First-principles data

crystal  symmetry  case  method  ΔE$_{sub}$ [eV]
intermetallic SrMgIn$_{2}$Al  No. 119  Cd atom occupying a Mg lattice site, on 1 of 5 sublattice sites  GGA-PBEsol  0.12